WC run on Y6Ge3Se2S [C2/m] (remark: doubtful: it includes the strain energy of another functional's geometry) finished: mixing enthalpy with respect to R-3m Y2GeSe and R-3m Y2GeS = 4.115 meV atom⁻¹